Calculations on a (110)-oriented Cu4Zn surface (I4/m) (12.3 Å slab) with RPBE yield a calculated electronic band gap of 0.0 eV.